Calculated properties

Within EV93, Li2AgF3 (P-3m1, trigonal) (at 3 GPa) is found to have a median photon energy of the optical transitions of 9.878 eV.
Within HLE17, La2PbI2 (R-3m) is found to have a median photon energy of the optical transitions of 1.207 eV.
BeMg3TeS3 (Amm2, orthorhombic) was studied in HSE06+BSE, where its median photon energy of the optical transitions equals 5.822 eV.
Ba2CuInO3S (P4/nmm, tetragonal) (shear strain of +3% between the [110] and [001] directions) was studied in DFT (PBEsol), where its median photon energy of the optical transitions equals 5.867 eV and its shear stress τ equals 1.327 GPa.